| Formula | Symmetry | System | measured | Functional | Remark | Result |
|---|---|---|---|---|---|---|
| γ-CuI | - | - | bulk modulus 35.5 GPa | GFN1-xTB (tight binding) | - | compression modulus 53 GPa |
| SrPtSb | #187 | (0001) in-plane biaxial strain of +0.75% | - | PET-OMat-S (machine-learned potential) | - | lowest Γ-point phonon frequency excluding acoustic modes (imaginary reported as negative) 48.01 1/cm |
| Au3Ag2Sn | #12 | (001) in-plane biaxial strain of +1.2% | - | PBEsol | doubtful | strain energy 3.585 meV atom⁻¹ |
| Sc2Mn2N3Cl3 | #187 | - | - | LDA | - | DOS near E_F (about ±0.2 eV) 0.228 states/eV per atom; spin polarization around the Fermi energy 71.67 %; highest spin magnetic moment among all atomic sites 3.684 μB |